DFT results

Compound  Space group  Case  Theory  Result
Pt₂Ge  P31m  gallium-for-platinum substitution (11-fold site), 1 in 18  HSE  average DOS within approximately ±0.4 eV of the Fermi level 0.145 states/eV per atom
Rh₃Ta₂  Fdd2  -  SOGGA  average DOS within approximately ±0.4 eV of the Fermi level 0.658 states/eV per atom
ScZrSi  P4/nmm  neutral Sc-on-Zr antisite, 24-atom cell  vdW-DF3-opt1  average DOS within approximately ±0.4 eV of the Fermi level 0.795 states/eV per atom
PdPt₄MnAs  P4/mmm  molybdenum-for-manganese substitution, 1 in 4  GGA-PBEsol  average DOS within approximately ±0.4 eV of the Fermi level 0.451 states/eV per atom; spin polarization ratio near the Fermi energy 8.47 %; M_tot per cell 14.78 μ_B; maximum site-projected spin moment 4.082 μ_B